| formula | case | theory | shortest Ti(adsorbate)-Rh(surface) bond length [Å] | shortest O(adsorbate)-Rh(surface) bond length [Å] | largest change in Ti–O bond distance upon adsorption [Å] | largest change in C–O bond distance upon adsorption [Å] |
|---|---|---|---|---|---|---|
| Ti(OMe)4 adsorbed on bare Rh(111) | not dissociated, surface concentration 1.01E14 cm-2 | r2SCAN+rVV10 | 2.37 | 2.08 | 0.205 | 0.015 |